Computed values

| crystal | symmetry | method | bulk modulus B0 [GPa] |
|---|---|---|---|
| trigonal Ti3O | P312, No. 149 | r²SCAN | 166 |
| monoclinic SrP3 | C2/m, No. 12 | r²SCAN+rVV10 | 54 |
| rhombohedral Mg3Ga2Se6 | R3, No. 146 | r²SCAN | 36 |
| TaCo4Ga3 | I4/mmm | r²SCAN | 199 |
| tetragonal Sr4As2O | I4/mmm, No. 139 | r²SCAN+rVV10 | 53 |
| rhombohedral MgCN2 | R-3m, No. 166 | r²SCAN | 106 |
| orthorhombic CaAgSi2 | Cmcm, No. 63 | r²SCAN | 77 |
| cubic Ta3VC4 | Pm-3m, No. 221 | GGA-PBEsol | 337 |
| cubic Zn4Se3S | P-43m, No. 215 | r²SCAN | 68 |
| La10Si8O3 | P6/mmm | r²SCAN | 84 |
| monoclinic Fe8Co2Ga | C2/m, No. 12 | r²SCAN | 175 |
| orthorhombic YMnSi | Pnma, No. 62 | r²SCAN | 84 |
| TiCuSiAs | P4/nmm | r²SCAN | 131 |
| tetragonal Sc2O | I41/amd, No. 141 | r²SCAN | 121 |
| rhombohedral MgNi4Ga3 | R-3m, No. 166 | GGA-PBEsol | 150 |
| orthorhombic Mg2AsN3 | Cmc21, No. 36 | r²SCAN | 141 |